formula; space group; system; functional; remark; result; experiment
trigonal ZrSi₇C₈; P3m1, no. 156; -; WC; -; hole mass (harmonic mean over directions) 0.913 m_e; -
Pb2ZrTiO6; Fm-3m; -; r²SCAN; -; hole mass (harmonic mean over directions) 0.479 m_e; -
Sn₃HfS₈; -; freestanding sheet; GGA-PBEsol; -; hole mass (harmonic mean over directions) 0.341 m_e; -
orthorhombic MgCd₂S₂Se; Imm2, no. 44; -; GGA-PBEsol; -; hole mass (harmonic mean over directions) 0.380 m_e; -
rhombohedral ZnAlInO₄; R3m, no. 160; -; DFT-LDA; doubtful; hole mass (harmonic mean over directions) 2.977 m_e; -
monoclinic SnGeSi₆O₁₆; C2, no. 5; biaxial ε_∥ = -1%, (010) plane; GGA-PBE; -; hole mass (harmonic mean over directions) 3.323 m_e; -
Mg3SSeTe; P3m1; at 1 GPa; GGA-PBE; -; hole mass (harmonic mean over directions) 0.467 m_e; -
tetragonal ZnCd₆S₇; I-4m2, no. 119; biaxial ε_∥ = -3%, (110) plane; GGA-PBE; -; hole mass (harmonic mean over directions) 0.328 m_e; -
monoclinic Al₄Ba₂AsP₃; P2₁, no. 4; [100] axis strained uniaxially by -0.5%; PBE+D4; -; "hole mass (harmonic mean over directions) 0.642 m_e; energy relative to the unstrained cell 0.117 meV/atom; uniaxial stress, positive in tension -0.311 GPa"; -
WS₂; -; freestanding sheet; rev-vdW-DF2; -; "hole mass (harmonic mean over directions) 0.415 m_e; mean in-plane Young's modulus of the sheet 147.2 N/m"; -
hexagonal ScYO₃; P6₃/mmc, no. 194; biaxial ε_∥ = -1.5%, (0001) plane; GGA-PBE; doubtful; hole mass (harmonic mean over directions) 1.421 m_e; -
monoclinic SnSi₂O₆; C2, no. 5; -; GLLB-SC; doubtful; hole mass (harmonic mean over directions) 3.707 m_e; -
Al5As3Sb2; Imm2; -; PBE+D4; -; hole mass (harmonic mean over directions) 0.315 m_e; -
tetragonal Ti₂SrBaO₆; P4/mmm, no. 123; biaxial ε_∥ = -0.5%, (110) plane; r²SCAN; doubtful; hole mass (harmonic mean over directions) 1.185 m_e; -
GaAl3O6; R3; -; PBE+D3(BJ); -; hole mass (harmonic mean over directions) 1.879 m_e; -
trigonal Se; -; biaxial ε_∥ = +2.4%, (0001) plane; PBE+D3(BJ); doubtful; hole mass (harmonic mean over directions) 0.274 m_e; unstrained Se (trigonal, P3121): hole mass = 1.4 m_e (density-of-states)